Within optB88-vdW, TiCrO4(100) surface in Cmmm, no. 65 (9.6 Å film) is found to have a vacuum work function of 6.47 eV.

Within PET-OMat-S (machine-learned potential), Ga2Al4AsP2Sb3 in Pm, no. 6 is found to have a VRH shear modulus G of 33.21 GPa, an E_VRH of 83.44 GPa, an ω_max(Γ) of the simulation cell of 393.1 cm⁻¹, a mixing energy relative to Ga2Al4As3Sb3 and Ga2Al4P3Sb3 in the Pm structure of 2.266 meV per atom, a Hill-averaged Poisson ratio of 0.256 and a theoretical Vickers hardness (Hv, empirical model) of 5.014 GPa.

The point defect As_Ge (next to 1 Co, 6 Ge and 3 Ru) in RuCoNiGe6 in P3m1, no. 156 (1 in 24) was studied in PBE, where its DOS within ~0.4 eV of EF equals 0.479 states/eV per atom.

Within r2SCAN, a 2D form of MnP2SnSe5S is found to have an EA of 3.92 eV.